Crystal; Symmetry; Theory; Unscreened plasma frequency [eV]; Fermi velocity vF (rms) [×10⁵ m/s]; ρ0λ product [×10⁻¹⁶ Ω m²]; Minimum plasma energy ħω_p [eV]; Maximum plasma energy ħω_p [eV]; Electrical resistivity times electron mean free path (ρ·λ) for transport along the best axis [×10⁻¹⁶ Ω m²]
BaCuBiAs; P4/nmm; r²SCAN+rVV10; 5.50; 8.40; 15.7; 0.84; 6.71; 10.6